Relaxed structures from a DFT study of the reaction O-ZnEt* + H2O → O-Zn(OH)* + C2H6 (co-reactant's ligand exchange; following O-H* + ZnEt2 → O-ZnEt* + C2H6; the grafted Zn is bonded to one O and two OH of the surface) on hydroxylated α-Al2O3(0001), with 15.3 bridging OH per nm²

They can include metastable forms, forms that only their symmetry keeps from distorting, and reference structures, such as a clean host or a free molecule. Many lattices were held, and may come from another functional. Learned potentials proposed many of the starting structures, and made any amorphous part.

A slab (49 Al, 2 C, 27 H, 85 O and 1 Zn atoms), relaxed in r2SCAN+rVV10 with the first 35 atoms held:
164
Lattice="12.5758 0 0 -6.2879 10.891 0 0 0 25" pbc="T T F"
Al 0.001 0 6
Al 8.085 1.556 6
Al 3.594 3.112 6
Al -0.897 4.668 6
Al 7.187 6.224 6
Al 2.696 7.78 6
Al -1.796 9.335 6
O 11.002 0.59 6.137
O 1.299 1.069 6.137
O 3.871 1.453 6.137
O 6.511 2.146 6.137
O 9.383 2.625 6.137
O -0.621 3.009 6.137
O 2.019 3.702 6.137
O 4.892 4.181 6.137
O 7.464 4.565 6.137
O -2.472 5.258 6.137
O 0.401 5.737 6.137
O 2.972 6.121 6.137
O 5.612 6.814 6.137
O -4.091 7.293 6.137
O -1.519 7.677 6.137
O 1.121 8.369 6.137
O 3.994 8.848 6.137
O 6.565 9.233 6.137
O -3.37 9.925 6.137
O -0.498 10.404 6.137
O 2.074 10.789 6.137
Al 5.391 1.038 7.002
Al 0.899 2.594 7.002
Al 8.984 4.149 7.002
Al 4.492 5.705 7.002
Al 0.001 7.261 7.002
Al -4.491 8.817 7.002
Al 3.594 10.373 7.002
Al 2.696 0.516 7.279
Al 10.779 2.073 7.279
Al 6.291 3.63 7.279
Al 1.796 5.19 7.276
Al -2.694 6.744 7.278
Al 5.391 8.298 7.279
Al 0.898 9.855 7.28
O 4.273 0.073 8.282
O 6.785 0.561 8.277
O 9.601 0.933 8.278
O -0.213 1.619 8.281
O 2.295 2.117 8.283
O 5.105 2.49 8.28
O 7.873 3.176 8.279
O 10.385 3.667 8.278
O 0.614 4.04 8.278
O 3.376 4.735 8.278
O 5.89 5.224 8.276
O 8.705 5.595 8.277
O -1.117 6.291 8.272
O 1.397 6.784 8.276
O 4.209 7.155 8.274
O 6.974 7.842 8.278
O -3.091 8.338 8.276
O -0.289 8.714 8.275
O 2.48 9.405 8.275
O 4.992 9.892 8.273
O -4.774 10.267 8.277
Al 3.596 3.115 9.143
Al -0.901 4.672 9.137
Al 6.288 10.881 9.146
Al 8.087 1.552 9.155
Al 7.194 6.218 9.151
Al 2.696 7.788 9.156
Al -1.798 9.339 9.164
Al 5.387 1.041 9.612
Al 0.899 2.585 9.6
Al 8.984 4.143 9.611
Al 4.497 5.712 9.596
Al -0.005 7.277 9.599
Al -4.486 8.806 9.609
Al 3.586 10.367 9.609
O 0.197 5.618 10.433
O 2.977 6.355 10.441
O 1.301 8.276 10.447
O 8.36 0.132 10.453
O 11.189 0.462 10.465
O 1.109 0.957 10.471
O 3.855 1.693 10.468
O 6.693 2.044 10.463
O 9.205 2.517 10.47
O -0.612 3.203 10.474
O 2.193 3.611 10.474
O 4.7 4.083 10.464
O 7.465 4.783 10.459
O -2.278 5.127 10.471
O 5.804 6.691 10.459
O 8.308 7.174 10.459
O -1.516 7.889 10.467
O 3.807 8.736 10.459
O 6.562 9.441 10.455
O -3.181 9.805 10.459
O -0.695 10.304 10.462
Al 1.784 5.263 11.32
Al 2.698 0.503 11.366
Al 10.78 2.042 11.395
Al 6.294 3.63 11.39
Al -2.678 6.734 11.395
Al 5.381 8.267 11.381
Al 0.899 9.883 11.393
Al 8.067 1.583 11.732
Al 3.579 3.155 11.7
Al -0.902 4.617 11.696
Al 7.189 6.233 11.718
Al 2.644 7.798 11.746
Al 6.255 10.853 11.71
Al -1.792 9.343 11.753
H -0.37 6.61 12.543
O -4.759 10.444 12.547
O 4.042 0.009 12.605
O 6.914 0.481 12.572
H 4.813 0.603 12.65
O 9.607 1.089 12.561
O 2.375 2.078 12.608
O 5.09 2.675 12.571
O 7.661 3.107 12.625
O -2.007 3.52 12.618
O 0.674 4.294 12.632
O 3.181 4.701 12.617
O 6.046 5.113 12.6
H 3.941 5.32 12.616
O 8.732 5.767 12.573
O -1.237 6.156 12.607
O 1.475 6.696 12.561
O 4.203 7.295 12.557
O 6.769 7.751 12.613
O -2.919 8.205 12.591
H 7.527 8.361 12.623
O -0.247 9.015 12.626
O 2.282 9.341 12.604
O 5.135 9.734 12.6
H 3.039 9.95 12.631
O -0.445 1.455 12.661
H 0.405 1.905 12.731
H 1.097 3.422 12.691
H 8.401 3.739 12.656
H 0.171 8.188 12.894
H 7.138 0.11 13.43
H 6.42 4.842 13.443
H 5.512 9.458 13.44
H 9.768 1.305 13.48
H 2.721 1.806 13.465
H 5.272 2.907 13.482
H -1.635 3.262 13.466
H 8.857 6.009 13.499
H 4.36 7.546 13.469
H -2.72 7.985 13.512
H -4.538 10.56 13.471
Zn 1.744 5.608 14.069
H -1.796 6.325 14.193
O -2.426 6.613 14.902
H 1.266 2.902 15.356
H 3.009 3.168 15.404
H -1.931 6.66 15.723
C 2.062 3.433 15.891
C 1.838 4.949 15.882
H 0.913 5.191 16.419
H 2.64 5.45 16.434
H 2.099 3.019 16.907

A slab (49 Al, 2 C, 27 H, 85 O and 1 Zn atoms), relaxed in r2SCAN+rVV10 with the first 35 atoms held:
164
Lattice="12.5758 0 0 -6.2879 10.891 0 0 0 25" pbc="T T F"
Al 0.001 0 6
Al 8.085 1.556 6
Al 3.594 3.112 6
Al -0.897 4.668 6
Al 7.187 6.224 6
Al 2.696 7.78 6
Al -1.796 9.335 6
O 11.002 0.59 6.137
O 1.299 1.069 6.137
O 3.871 1.453 6.137
O 6.511 2.146 6.137
O 9.383 2.625 6.137
O -0.621 3.009 6.137
O 2.019 3.702 6.137
O 4.892 4.181 6.137
O 7.464 4.565 6.137
O -2.472 5.258 6.137
O 0.401 5.737 6.137
O 2.972 6.121 6.137
O 5.612 6.814 6.137
O -4.091 7.293 6.137
O -1.519 7.677 6.137
O 1.121 8.369 6.137
O 3.994 8.848 6.137
O 6.565 9.233 6.137
O -3.37 9.925 6.137
O -0.498 10.404 6.137
O 2.074 10.789 6.137
Al 5.391 1.038 7.002
Al 0.899 2.594 7.002
Al 8.984 4.149 7.002
Al 4.492 5.705 7.002
Al 0.001 7.261 7.002
Al -4.491 8.817 7.002
Al 3.594 10.373 7.002
Al 2.695 0.517 7.278
Al 10.779 2.074 7.28
Al 6.291 3.63 7.277
Al 1.796 5.19 7.278
Al -2.693 6.743 7.278
Al 5.39 8.298 7.278
Al 0.899 9.854 7.279
O 4.272 0.071 8.281
O 6.786 0.56 8.277
O 9.598 0.931 8.28
O -0.216 1.621 8.281
O 2.294 2.116 8.282
O 5.104 2.488 8.279
O 7.872 3.176 8.279
O 10.385 3.667 8.28
O 0.615 4.04 8.279
O 3.378 4.732 8.275
O 5.892 5.224 8.275
O 8.705 5.596 8.277
O -1.116 6.291 8.274
O 1.399 6.785 8.274
O 4.213 7.156 8.272
O 6.974 7.843 8.278
O -3.095 8.34 8.274
O -0.286 8.714 8.273
O 2.482 9.404 8.276
O 4.991 9.893 8.275
O -4.776 10.268 8.278
Al 3.593 3.115 9.142
Al -0.898 4.672 9.149
Al 7.196 6.218 9.149
Al 6.284 10.887 9.146
Al 8.085 1.552 9.155
Al 2.699 7.784 9.155
Al -1.797 9.335 9.152
Al 5.386 1.04 9.608
Al 0.894 2.594 9.604
Al 8.988 4.142 9.611
Al 4.501 5.708 9.594
Al -0.002 7.273 9.606
Al -4.493 8.809 9.605
Al 3.584 10.366 9.611
O 0.204 5.623 10.437
O 2.986 6.348 10.429
O 1.308 8.273 10.449
O 8.353 0.118 10.467
O 11.184 0.468 10.467
O 1.101 0.963 10.47
O 3.854 1.688 10.467
O 6.694 2.038 10.46
O 9.201 2.514 10.472
O -0.61 3.217 10.481
O 2.197 3.608 10.476
O 4.707 4.078 10.461
O 7.469 4.783 10.459
O -2.279 5.132 10.467
O 5.809 6.691 10.456
O 8.308 7.181 10.462
O -1.524 7.904 10.453
O 3.804 8.737 10.466
O 6.558 9.444 10.455
O -3.192 9.812 10.46
O -0.698 10.303 10.457
Al 1.796 5.26 11.34
Al 2.683 0.514 11.364
Al 10.783 2.062 11.4
Al 6.298 3.625 11.384
Al -2.673 6.736 11.385
Al 5.385 8.27 11.379
Al 0.882 9.851 11.392
Al 8.063 1.566 11.729
Al 3.585 3.149 11.699
Al -0.897 4.671 11.721
Al 7.182 6.234 11.714
Al 2.654 7.767 11.743
Al -1.822 9.365 11.725
Al 6.245 10.86 11.71
O 4.229 7.29 12.543
O -4.768 10.445 12.546
O 4.033 0.018 12.608
O 6.918 0.45 12.577
H 4.797 0.623 12.633
O 9.607 1.092 12.565
O 2.377 2.07 12.611
O 5.1 2.656 12.566
O 7.661 3.091 12.626
O -2.003 3.539 12.619
O 0.667 4.3 12.642
O 3.194 4.665 12.63
O 6.053 5.103 12.603
H 3.939 5.296 12.637
O 8.725 5.761 12.563
O -1.283 6.206 12.603
O 1.55 6.657 12.559
H -0.513 6.81 12.605
O 6.772 7.751 12.618
O -2.932 8.218 12.614
H 7.532 8.359 12.633
O -0.288 8.909 12.563
O 2.3 9.322 12.624
O 5.129 9.736 12.601
H 3.051 9.946 12.616
O -0.45 1.459 12.664
H 0.399 1.909 12.743
H 1.076 3.423 12.707
H 8.413 3.71 12.653
H 2.751 1.778 13.45
H 6.448 4.818 13.432
H -2.508 7.935 13.43
H 5.507 9.459 13.44
H 7.087 0.239 13.501
H 9.764 1.315 13.484
H 5.266 2.923 13.471
H -1.624 3.284 13.466
H 8.882 6.032 13.469
H 4.404 7.488 13.463
H -0.11 9.098 13.496
H -4.554 10.573 13.47
Zn 1.66 5.622 14.089
H 1.685 9.316 14.177
O 1.066 9.555 14.918
H 1.109 2.924 15.344
H 1.212 8.918 15.623
H -0.286 3.915 15.728
C 1.616 4.981 15.91
C 0.753 3.717 16.012
H 2.639 4.763 16.241
H 1.235 5.743 16.6
H 0.736 3.3 17.027

A slab (49 Al, 2 C, 27 H, 85 O and 1 Zn atoms), relaxed in r2SCAN+rVV10 with the first 35 atoms held:
164
Lattice="12.5758 0 0 -6.2879 10.891 0 0 0 25" pbc="T T F"
Al 0.001 0 6
Al 8.085 1.556 6
Al 3.594 3.112 6
Al -0.897 4.668 6
Al 7.187 6.224 6
Al 2.696 7.78 6
Al -1.796 9.335 6
O 11.002 0.59 6.137
O 1.299 1.069 6.137
O 3.871 1.453 6.137
O 6.511 2.146 6.137
O 9.383 2.625 6.137
O -0.621 3.009 6.137
O 2.019 3.702 6.137
O 4.892 4.181 6.137
O 7.464 4.565 6.137
O -2.472 5.258 6.137
O 0.401 5.737 6.137
O 2.972 6.121 6.137
O 5.612 6.814 6.137
O -4.091 7.293 6.137
O -1.519 7.677 6.137
O 1.121 8.369 6.137
O 3.994 8.848 6.137
O 6.565 9.233 6.137
O -3.37 9.925 6.137
O -0.498 10.404 6.137
O 2.074 10.789 6.137
Al 5.391 1.038 7.002
Al 0.899 2.594 7.002
Al 8.984 4.149 7.002
Al 4.492 5.705 7.002
Al 0.001 7.261 7.002
Al -4.491 8.817 7.002
Al 3.594 10.373 7.002
Al 2.696 0.517 7.278
Al 10.778 2.075 7.279
Al 6.291 3.63 7.277
Al 1.796 5.19 7.278
Al -2.693 6.743 7.278
Al 5.389 8.297 7.279
Al 0.9 9.854 7.28
O 4.272 0.07 8.282
O 6.786 0.56 8.277
O 9.601 0.931 8.278
O -0.216 1.621 8.281
O 2.293 2.115 8.283
O 5.104 2.487 8.279
O 7.87 3.176 8.277
O 10.385 3.668 8.278
O 0.614 4.04 8.28
O 3.378 4.732 8.275
O 5.891 5.224 8.275
O 8.703 5.597 8.275
O -1.115 6.293 8.273
O 1.399 6.784 8.275
O 4.212 7.156 8.274
O 6.973 7.843 8.279
O -3.095 8.34 8.275
O -0.286 8.715 8.273
O 2.482 9.404 8.277
O 4.991 9.894 8.277
O -4.776 10.268 8.279
Al 3.593 3.115 9.141
Al 7.193 6.217 9.149
Al 6.285 10.888 9.143
Al 8.088 1.552 9.151
Al -0.9 4.673 9.152
Al 2.699 7.784 9.163
Al -1.795 9.333 9.151
Al 5.387 1.039 9.607
Al 0.893 2.596 9.603
Al 8.988 4.145 9.609
Al 4.498 5.71 9.597
Al -0.001 7.27 9.606
Al -4.493 8.808 9.605
Al 3.586 10.366 9.613
O 0.202 5.621 10.438
O 2.985 6.349 10.434
O 1.306 8.271 10.446
O 8.357 0.123 10.459
O 11.184 0.472 10.476
O 1.102 0.96 10.471
O 3.855 1.686 10.467
O 6.692 2.034 10.462
O 9.197 2.512 10.46
O -0.611 3.213 10.486
O 2.196 3.607 10.475
O 4.706 4.076 10.46
O 7.467 4.784 10.458
O -2.279 5.137 10.458
O 5.806 6.691 10.459
O 8.307 7.182 10.463
O -1.521 7.906 10.456
O 3.803 8.739 10.469
O 6.555 9.441 10.454
O -3.189 9.811 10.46
O -0.693 10.304 10.464
Al 1.794 5.262 11.34
Al 2.688 0.512 11.362
Al 10.772 2.069 11.402
Al 6.297 3.624 11.383
Al -2.673 6.733 11.381
Al 5.374 8.267 11.384
Al 0.9 9.853 11.385
Al 8.067 1.569 11.72
Al 3.585 3.149 11.696
Al -0.899 4.665 11.73
Al 7.179 6.234 11.715
Al -1.821 9.365 11.724
Al 6.249 10.843 11.702
Al 2.638 7.782 11.765
O -4.76 10.438 12.539
O 4.036 0.015 12.614
O 6.93 0.45 12.597
H 4.796 0.624 12.648
O 9.606 1.112 12.582
H 0.468 1.897 12.642
O 2.371 2.068 12.599
O 5.098 2.651 12.565
O 7.661 3.095 12.617
O -2.023 3.543 12.584
H 8.415 3.712 12.635
O 0.669 4.302 12.644
O 3.198 4.663 12.63
O 6.048 5.103 12.601
H 3.944 5.294 12.636
O 8.724 5.764 12.561
O -1.286 6.206 12.604
O 1.539 6.65 12.563
H -0.504 6.794 12.601
O 4.218 7.3 12.554
O 6.768 7.751 12.618
O -2.929 8.218 12.614
H 7.528 8.358 12.629
O -0.281 8.898 12.555
O 2.262 9.329 12.628
O 5.132 9.743 12.607
O -0.399 1.466 12.66
H 1.07 3.425 12.719
H 3.018 9.941 12.655
H 7.303 0.166 13.437
H 6.439 4.818 13.433
H -2.506 7.919 13.424
H 5.5 9.458 13.448
H 9.705 1.376 13.503
H 2.715 1.796 13.457
H 5.269 2.913 13.47
H -1.86 3.338 13.516
H 8.885 6.02 13.47
H 4.376 7.516 13.474
H -0.062 9.062 13.472
H -4.525 10.53 13.461
Zn 1.688 5.61 14.087
H -0.975 1.71 14.249
O 10.979 2.042 14.944
H 1.243 2.866 15.233
H 2.968 3.151 15.428
H -1.074 2.235 15.727
C 1.985 3.385 15.854
C 1.736 4.897 15.881
H 0.782 5.109 16.378
H 2.503 5.388 16.49
H 1.95 2.929 16.852

A slab (49 Al, 2 C, 27 H, 85 O and 1 Zn atoms), relaxed in r2SCAN+rVV10 with the first 35 atoms held:
164
Lattice="12.5758 0 0 -6.2879 10.891 0 0 0 25" pbc="T T F"
Al 0.001 0 6
Al 8.085 1.556 6
Al 3.594 3.112 6
Al -0.897 4.668 6
Al 7.187 6.224 6
Al 2.696 7.78 6
Al -1.796 9.335 6
O 11.002 0.59 6.137
O 1.299 1.069 6.137
O 3.871 1.453 6.137
O 6.511 2.146 6.137
O 9.383 2.625 6.137
O -0.621 3.009 6.137
O 2.019 3.702 6.137
O 4.892 4.181 6.137
O 7.464 4.565 6.137
O -2.472 5.258 6.137
O 0.401 5.737 6.137
O 2.972 6.121 6.137
O 5.612 6.814 6.137
O -4.091 7.293 6.137
O -1.519 7.677 6.137
O 1.121 8.369 6.137
O 3.994 8.848 6.137
O 6.565 9.233 6.137
O -3.37 9.925 6.137
O -0.498 10.404 6.137
O 2.074 10.788 6.137
Al 5.39 1.038 7.002
Al 0.899 2.594 7.002
Al 8.984 4.149 7.002
Al 4.492 5.705 7.002
Al 0.001 7.261 7.002
Al -4.49 8.817 7.002
Al 3.594 10.373 7.002
Al 2.695 0.517 7.279
Al 10.779 2.073 7.279
Al 6.291 3.631 7.278
Al 1.797 5.191 7.277
Al -2.694 6.744 7.278
Al 5.39 8.297 7.279
Al 0.899 9.854 7.28
O 4.273 0.071 8.282
O 6.785 0.56 8.278
O 9.599 0.932 8.278
O -0.215 1.621 8.28
O 2.295 2.115 8.283
O 5.106 2.488 8.28
O 7.871 3.176 8.28
O 10.385 3.668 8.28
O 0.615 4.04 8.277
O 3.378 4.732 8.275
O 5.892 5.224 8.275
O 8.705 5.596 8.278
O -1.117 6.292 8.274
O 1.398 6.784 8.274
O 4.212 7.156 8.273
O 6.973 7.843 8.278
O -3.094 8.34 8.275
O -0.288 8.714 8.276
O 2.481 9.404 8.277
O 4.99 9.893 8.276
O -4.776 10.268 8.278
Al 3.595 3.115 9.142
Al -0.899 4.673 9.142
Al 6.285 10.885 9.147
Al 8.087 1.552 9.152
Al 7.194 6.219 9.152
Al 2.698 7.784 9.162
Al -1.799 9.335 9.156
Al 5.386 1.038 9.61
Al 0.897 2.591 9.601
Al 8.987 4.147 9.612
Al 4.5 5.71 9.596
Al -0.005 7.273 9.604
Al -4.493 8.809 9.608
Al 3.585 10.364 9.612
O 0.204 5.619 10.433
O 2.986 6.349 10.433
O 1.304 8.269 10.446
O 8.357 0.125 10.46
O 11.183 0.468 10.467
O 1.101 0.962 10.471
O 3.855 1.687 10.469
O 6.693 2.036 10.465
O 9.202 2.518 10.469
O -0.611 3.212 10.476
O 2.198 3.608 10.473
O 4.707 4.077 10.461
O 7.467 4.783 10.46
O -2.276 5.134 10.473
O 5.806 6.69 10.459
O 8.305 7.177 10.458
O -1.525 7.9 10.462
O 3.801 8.738 10.468
O 6.557 9.445 10.456
O -3.189 9.816 10.457
O -0.695 10.302 10.467
Al 1.799 5.259 11.332
Al 2.683 0.513 11.368
Al 10.78 2.058 11.394
Al 6.297 3.628 11.387
Al -2.684 6.739 11.394
Al 5.377 8.267 11.383
Al 0.897 9.853 11.388
Al 8.062 1.573 11.722
Al 3.588 3.147 11.697
Al -0.886 4.651 11.704
Al 7.186 6.234 11.721
Al -1.826 9.362 11.734
Al 6.242 10.857 11.711
Al 2.637 7.78 11.763
O -4.771 10.452 12.55
O 4.033 0.014 12.617
O 6.929 0.451 12.599
O 9.603 1.1 12.566
O 2.374 2.074 12.602
O 5.101 2.654 12.567
O 7.662 3.096 12.624
O -1.999 3.543 12.62
O 0.673 4.283 12.636
O 3.201 4.668 12.627
O 6.05 5.106 12.603
H 3.949 5.298 12.629
O 8.729 5.771 12.572
O -1.237 6.2 12.598
O 1.532 6.645 12.557
H -0.451 6.789 12.562
O 4.215 7.296 12.553
O 6.766 7.754 12.614
O -2.949 8.223 12.584
H 7.529 8.359 12.622
O -0.28 8.896 12.553
O 2.262 9.326 12.629
O 5.125 9.737 12.603
H 3.025 9.93 12.646
H 4.795 0.621 12.65
O -0.455 1.461 12.663
H 0.395 1.911 12.733
H 1.093 3.409 12.682
H 8.406 3.724 12.653
H 7.295 0.156 13.437
H 6.435 4.833 13.441
H 5.506 9.456 13.44
H 9.767 1.345 13.478
H 2.716 1.808 13.463
H 5.27 2.914 13.473
H -1.611 3.274 13.457
H 8.871 6.002 13.499
H 4.38 7.517 13.47
H -2.752 8.01 13.505
H -0.083 9.03 13.48
H -4.559 10.575 13.475
Zn 1.713 5.599 14.078
H -1.8 6.34 14.15
O -2.407 6.636 14.883
H 1.341 2.854 15.345
H 3.067 3.21 15.382
H -1.982 6.417 15.715
C 2.113 3.42 15.88
C 1.81 4.923 15.884
H 0.869 5.109 16.416
H 2.579 5.456 16.453
H 2.179 2.999 16.891

A slab (49 Al, 2 C, 25 H, 84 O and 1 Zn atoms), relaxed in r2SCAN+rVV10 with the first 35 atoms held:
161
Lattice="12.5758 0 0 -6.2879 10.891 0 0 0 25" pbc="T T F"
Al 0.001 0 6
Al 8.085 1.556 6
Al 3.594 3.112 6
Al -0.897 4.668 6
Al 7.187 6.224 6
Al 2.696 7.78 6
Al -1.796 9.335 6
O 11.002 0.59 6.137
O 1.299 1.069 6.137
O 3.871 1.453 6.137
O 6.511 2.146 6.137
O 9.383 2.625 6.137
O -0.621 3.009 6.137
O 2.019 3.702 6.137
O 4.892 4.181 6.137
O 7.464 4.565 6.137
O -2.472 5.258 6.137
O 0.401 5.737 6.137
O 2.972 6.121 6.137
O 5.612 6.814 6.137
O -4.091 7.293 6.137
O -1.519 7.677 6.137
O 1.121 8.369 6.137
O 3.994 8.848 6.137
O 6.565 9.233 6.137
O -3.37 9.925 6.137
O -0.498 10.404 6.137
O 2.074 10.789 6.137
Al 5.391 1.038 7.002
Al 0.899 2.594 7.002
Al 8.984 4.149 7.002
Al 4.492 5.705 7.002
Al 0.001 7.261 7.002
Al -4.491 8.817 7.002
Al 3.594 10.373 7.002
Al 2.696 0.517 7.279
Al 10.779 2.073 7.279
Al 6.29 3.63 7.278
Al 1.796 5.19 7.277
Al -2.694 6.744 7.278
Al 5.39 8.298 7.279
Al 0.898 9.855 7.279
O 4.272 0.072 8.282
O 6.785 0.562 8.276
O 9.601 0.932 8.277
O -0.213 1.619 8.281
O 2.294 2.117 8.282
O 5.104 2.49 8.279
O 7.872 3.176 8.28
O 10.385 3.666 8.277
O 0.614 4.04 8.279
O 3.376 4.735 8.278
O 5.89 5.224 8.276
O 8.704 5.596 8.277
O -1.116 6.291 8.272
O 1.398 6.784 8.276
O 4.21 7.155 8.275
O 6.974 7.842 8.279
O -3.092 8.338 8.276
O -0.288 8.714 8.273
O 2.481 9.405 8.275
O 4.993 9.892 8.273
O -4.773 10.266 8.279
Al 3.594 3.116 9.143
Al -0.901 4.671 9.142
Al 7.194 6.217 9.149
Al 6.289 10.882 9.146
Al 8.087 1.552 9.155
Al 2.696 7.788 9.157
Al -1.796 9.337 9.158
Al 5.386 1.042 9.611
Al 0.898 2.587 9.603
Al 8.984 4.141 9.609
Al 4.496 5.713 9.597
Al -0.003 7.274 9.6
Al -4.486 8.807 9.609
Al 3.587 10.367 9.609
O 0.194 5.621 10.436
O 2.976 6.356 10.442
O 1.302 8.277 10.447
O 8.36 0.132 10.452
O 11.19 0.463 10.465
O 1.11 0.957 10.472
O 3.854 1.692 10.468
O 6.693 2.043 10.462
O 9.203 2.516 10.47
O -0.612 3.206 10.478
O 2.191 3.612 10.475
O 4.7 4.083 10.463
O 7.466 4.785 10.459
O -2.281 5.124 10.464
O 5.804 6.692 10.46
O 8.311 7.178 10.466
O -1.516 7.891 10.46
O 3.807 8.737 10.459
O 6.563 9.44 10.456
O -3.181 9.801 10.465
O -0.694 10.304 10.458
Al 1.779 5.266 11.328
Al 2.699 0.504 11.369
Al 10.782 2.043 11.395
Al 6.293 3.629 11.388
Al -2.667 6.727 11.388
Al 5.38 8.269 11.383
Al 0.901 9.882 11.391
Al 8.066 1.58 11.731
Al 3.576 3.156 11.699
Al -0.911 4.631 11.709
Al 7.184 6.236 11.715
Al 2.646 7.797 11.748
Al -1.787 9.346 11.739
Al 6.258 10.854 11.71
O -4.756 10.438 12.549
O 4.047 0.006 12.602
O 6.913 0.477 12.572
H 4.816 0.602 12.648
O 9.607 1.085 12.559
O 2.375 2.075 12.607
O 5.089 2.674 12.569
O 7.66 3.105 12.625
O -2.013 3.513 12.615
O 0.668 4.303 12.637
O 3.18 4.699 12.614
O 6.045 5.113 12.598
H 3.937 5.319 12.616
O 8.728 5.757 12.565
O -1.291 6.152 12.616
H -0.435 6.616 12.604
O 1.479 6.7 12.568
O 4.206 7.297 12.557
O 6.77 7.75 12.619
O -2.899 8.2 12.621
H 7.521 8.368 12.635
O -0.246 9.002 12.621
O 2.283 9.342 12.602
O 5.136 9.735 12.6
H 3.039 9.954 12.628
O -0.443 1.455 12.661
H 0.406 1.906 12.73
H 1.085 3.429 12.699
H 8.405 3.731 12.65
H 0.187 8.168 12.848
H 7.14 0.104 13.428
H 6.42 4.834 13.438
H -2.484 7.943 13.449
H 5.505 9.464 13.444
H 9.77 1.302 13.478
H 2.721 1.811 13.467
H 5.268 2.907 13.481
H -1.638 3.266 13.465
H 8.884 6.028 13.471
H 4.359 7.543 13.471
H -4.538 10.568 13.472
Zn 1.741 5.617 14.08
H 1.322 2.895 15.36
H 3.063 3.176 15.372
C 2.124 3.431 15.881
C 1.886 4.944 15.883
H 0.97 5.178 16.439
H 2.696 5.449 16.421
H 2.186 3.012 16.893

A slab (49 Al, 21 H, 85 O and 1 Zn atoms), relaxed in r2SCAN+rVV10 with the first 35 atoms held:
156
Lattice="12.5758 0 0 -6.2879 10.891 0 0 0 25" pbc="T T F"
Al 0.001 0 6
Al 8.085 1.556 6
Al 3.594 3.112 6
Al -0.897 4.668 6
Al 7.187 6.224 6
Al 2.696 7.78 6
Al -1.796 9.335 6
O 11.002 0.59 6.137
O 1.299 1.069 6.137
O 3.871 1.453 6.137
O 6.511 2.146 6.137
O 9.383 2.625 6.137
O -0.621 3.009 6.137
O 2.019 3.702 6.137
O 4.892 4.181 6.137
O 7.464 4.565 6.137
O -2.472 5.258 6.137
O 0.401 5.737 6.137
O 2.972 6.121 6.137
O 5.612 6.814 6.137
O -4.091 7.293 6.137
O -1.519 7.677 6.137
O 1.121 8.369 6.137
O 3.994 8.848 6.137
O 6.565 9.233 6.137
O -3.37 9.925 6.137
O -0.498 10.404 6.137
O 2.074 10.789 6.137
Al 5.391 1.038 7.002
Al 0.899 2.594 7.002
Al 8.984 4.149 7.002
Al 4.492 5.705 7.002
Al 0.001 7.261 7.002
Al -4.491 8.817 7.002
Al 3.594 10.373 7.002
Al 2.695 0.517 7.278
Al 10.779 2.074 7.279
Al 6.291 3.63 7.277
Al 1.796 5.19 7.277
Al -2.693 6.743 7.278
Al 5.39 8.298 7.278
Al 0.899 9.854 7.279
O 4.272 0.071 8.282
O 6.785 0.56 8.277
O 9.6 0.932 8.277
O -0.215 1.621 8.281
O 2.294 2.115 8.282
O 5.105 2.487 8.28
O 7.871 3.176 8.279
O 10.384 3.667 8.279
O 0.615 4.04 8.278
O 3.378 4.732 8.274
O 5.892 5.224 8.275
O 8.704 5.596 8.277
O -1.117 6.292 8.273
O 1.399 6.784 8.274
O 4.213 7.156 8.273
O 6.974 7.843 8.279
O -3.094 8.34 8.276
O -0.286 8.715 8.273
O 2.481 9.404 8.277
O 4.991 9.892 8.275
O -4.776 10.268 8.279
Al 3.594 3.115 9.14
Al -0.9 4.671 9.147
Al 7.195 6.219 9.15
Al 6.285 10.886 9.147
Al 8.087 1.552 9.151
Al 2.7 7.784 9.162
Al -1.797 9.335 9.152
Al 5.386 1.039 9.609
Al 0.894 2.591 9.602
Al 8.987 4.144 9.61
Al 4.501 5.71 9.595
Al -0.003 7.273 9.603
Al -4.494 8.809 9.607
Al 3.586 10.365 9.612
O 0.202 5.622 10.433
O 2.986 6.349 10.431
O 1.305 8.268 10.448
O 8.357 0.124 10.458
O 11.184 0.469 10.466
O 1.102 0.962 10.472
O 3.853 1.685 10.468
O 6.692 2.036 10.464
O 9.201 2.516 10.468
O -0.61 3.216 10.479
O 2.199 3.607 10.471
O 4.707 4.076 10.459
O 7.468 4.784 10.459
O -2.278 5.132 10.466
O 5.807 6.692 10.458
O 8.309 7.181 10.464
O -1.522 7.906 10.456
O 3.801 8.738 10.468
O 6.557 9.444 10.458
O -3.191 9.812 10.464
O -0.694 10.304 10.464
Al 1.794 5.259 11.321
Al 2.682 0.514 11.373
Al 10.783 2.061 11.397
Al 6.297 3.627 11.388
Al -2.671 6.734 11.386
Al 5.376 8.269 11.384
Al 0.898 9.853 11.384
Al 8.063 1.574 11.72
Al 3.587 3.143 11.694
Al -0.893 4.667 11.721
Al 7.182 6.236 11.715
Al -1.823 9.367 11.725
Al 6.244 10.858 11.712
Al 2.638 7.779 11.765
O 4.035 0.014 12.615
O 6.929 0.45 12.596
H 4.794 0.625 12.65
O 9.602 1.097 12.564
O 2.374 2.074 12.606
O 5.099 2.654 12.566
O 7.661 3.096 12.623
O -2.001 3.538 12.617
H 8.408 3.719 12.65
O 0.678 4.287 12.632
O 3.209 4.668 12.62
O 6.045 5.107 12.596
H 3.966 5.289 12.618
O 8.725 5.76 12.563
O -1.28 6.201 12.603
O 1.537 6.642 12.562
H -0.497 6.788 12.608
O 4.216 7.296 12.553
O 6.767 7.751 12.619
O -2.928 8.215 12.614
H 7.522 8.364 12.637
O -0.282 8.898 12.556
O 2.261 9.326 12.628
O 5.124 9.737 12.6
H 3.023 9.932 12.645
O -4.769 10.445 12.551
O -0.458 1.455 12.666
H 1.081 3.405 12.674
H 0.386 1.909 12.763
H 7.3 0.165 13.436
H 6.409 4.835 13.443
H -2.509 7.924 13.429
H 5.491 9.465 13.445
H 9.771 1.34 13.475
H 2.717 1.824 13.471
H 5.25 2.915 13.476
H -1.626 3.29 13.467
H 8.883 6.019 13.472
H 4.385 7.504 13.472
H -0.073 9.078 13.473
H -4.563 10.585 13.475
Zn 1.79 5.555 14.034
O 2.042 4.883 15.68
H 1.644 5.405 16.38
